When the Ta_Mg defect in MgSe8Zn7 [F-43m] (Δμ at the growth limit of lowest defect ΔHf) is calculated with r2SCAN with HSE06 band edges (remark: further charges may be stable), the formation energy with Fermi level at valence band top (charge +3) is -0.98 eV, the formation energy with Fermi level at valence band top (charge +2) is -0.39 eV and the formation energy with Fermi level at valence band top (charge +1) is 0.62 eV.
We ran r2SCAN+rVV10 with HSE06 band edges on the N_Te defect in Cu2GeMgTe4 [I-42m] and found that its transition level above valence band (0/-1) is 0.05 eV and its transition level below conduction band (0/-1) is 0.83 eV.
We ran r2SCAN with HSE06 band edges on the Va_S defect in S4Sc2Sr [Pnma] (4c site (0.38, 0.25, 0.53), most favorable growth conditions for this defect) (remark: further charges may be stable) and found that its formation energy with Fermi level at valence band top (charge +2) is -2.01 eV, its formation energy with Fermi level at valence band top (charge +1) is 0.20 eV and its formation energy with Fermi level at valence band top (charge 0) is 2.50 eV.
When Sb in dilute solid solution in BCoMo [Pnma] is calculated with DFT-r2SCAN (remark: it replaces Mo; with a chemical potential of -0.58 eV for the replaced atom), the heat of solution from its element is 3.40 eV.
When the Bi_Pb defect in B2O5Pb2 [P1] (1a site at (0.75, 0.49, 0.17)) is calculated with DFT-HSE06 (remark: further charges may be stable), the transition level above valence band (+1/-1) is 2.93 eV and the transition level below conduction band (+1/-1) is 0.83 eV.
When the Va_Li⁰ defect in lithium borocarbide [P6_3/mmc] (Li-rich conditions) is calculated with DFT-r2SCAN, the unrelaxed formation energy is 2.13 eV.
When the BaSe4SrTi (1 0 -1) surface [P2_1/m] (top layer Sr, then Se, from the bulk band edges) is calculated with DFT-HSE06, the electron affinity is 2.36 eV.
We ran r2SCAN with HSE06 band edges on the N_O defect in monoclinic Bi2O11Te4 (at (0.37, 0.52, 0.04), Wyckoff 4e, for the growth condition that minimizes the defect's E_f) and found that its formation energy with Fermi level at valence band top (charge +3) is 0.01 eV, its formation energy with Fermi level at valence band top (charge +2) is 0.96 eV, its formation energy with Fermi level at valence band top (charge 0) is 3.84 eV and its formation energy with Fermi level at valence band top (charge -1) is 4.92 eV.
When the (001) surface of Ca2VN3 [C2/c] (ending in N over Ca) is calculated with DFT-r2SCAN, the computed gap at face is 1.86 eV.
We ran r2SCAN+rVV10 with HSE06 band edges on interstitial H in CsTeSe3 [P21/c] (in the growth that favours it most) (remark: further charges may be stable) and found that its formation energy with Fermi level at valence band top (charge +1) is 1.09 eV and its formation energy with Fermi level at valence band top (charge -1) is 1.72 eV.
When the Va_Zn⁰ defect in N12P6SZn4 [I-43m] (Zn-rich conditions) is calculated with DFT-r2SCAN, the formation energy is 5.89 eV.
We ran DFT-r2SCAN on the (101) surface of YSbF8 [P21/m] (ending in 2 F over 2 F and F, from the bulk band edges) and found that its electron affinity is 5.20 eV.